First-principles data

- vacuum-separated ZrO₂ (111) slab containing 5 cation planes and constructed from the non-centrosymmetric orthorhombic structure (space group Pca2_1), polar axis c, with 3 H2O taken up on each face per 46 Å² cell: r²SCAN on r²SCAN+rVV10 geometries (remark: not checked against measurements; includes the effect of the field from its faces' net charge) surface excess energy per unit area relative to the parent crystal and gaseous H₂O at 0 K, averaged over both sides 0.035 J/m2, energy with respect to the bulk monoclinic (P21/c) phase and isolated H₂O at 0 K 60.0 meV per cation
- vacuum-separated Hf₀.₅Zr₀.₅O₂ (001) slab containing 8 cation planes and constructed from the non-centrosymmetric orthorhombic structure (space group Pca2_1), polar axis c, Hf and Zr in alternate planes, with 2 × (O replaced by 2 F) on each face per 26 Å² cell, faces named by its polarization as cut: r²SCAN+rVV10 (remark: not checked against measurements; the film left that phase as it relaxed, and what it became depends on the search) surface excess energy per unit area, averaged over the top and bottom surfaces and referenced to the crystal and free HF and H₂O at 0 K -1.418 J/m2, energy above the monoclinic bulk (space group P21/c), with HF and H₂O referenced to the free molecules at 0 K -253.2 meV per cation, E_vac(P+ face) − E_vac(P− face) 0.00 eV
- vacuum-separated HfO₂ (001) slab containing 6 cation planes and constructed from the non-centrosymmetric orthorhombic structure (space group Pca2_1), polar axis c, with 2 × (O replaced by 2 F) on each face per 26 Å² cell, faces named by its polarization as cut: HSE06 on r²SCAN+rVV10 geometries (remark: not checked against measurements; the film left that phase as it relaxed, and what it became depends on the search) surface excess energy per unit area, averaged over the top and bottom surfaces and referenced to the crystal and free HF and H₂O at 0 K -1.538 J/m2, energy above the monoclinic bulk (space group P21/c), with HF and H₂O referenced to the free molecules at 0 K -346.9 meV per cation, E_vac(P+ face) − E_vac(P− face) 0.00 eV